Computed values

According to r2SCAN+rVV10, a surface Mo atom (bonded to 10 Mo, and to 3 C of the adsorbate; 0.1 Å above the adsorbate-free surface's top heavy atom) beside reacted thiophene (rearranged) on clean Mo(110) (adsorption density 0.89 nm⁻²) (remark: other products may be lower) has a smallest bond length d(Mo–Mo) of 2.64 Å, a longest Mo–Mo bond of 3.17 Å, a shortest surface–adsorbate Mo–C distance of 2.25 Å and a maximum bond length r<sub>max</sub>(Mo–C_ads) of 2.59 Å.

According to PBEsol on HSE06 geometries, N on O's site in wurtzite ZnO (space group P63mc) (charge +1, spin 1, about C1 symmetry, nucleus: O with 4 Zn at 1.92 to 2.00 Å, 3.18 Å from the atom with the most spin) (remark: this charge is never the stable one) has an isotropic ¹⁷O hyperfine constant A<sub>iso</sub> of -2.43 MHz, an anisotropic ¹⁷O hyperfine coupling constant b (A∥ = a + 2b) of -4.47 MHz, an oxygen-17 quadrupole coupling constant (QCC) of -0.66 MHz and a ∫(ρ↑ − ρ↓) dV over the atom's Voronoi cell of 0.054 electrons.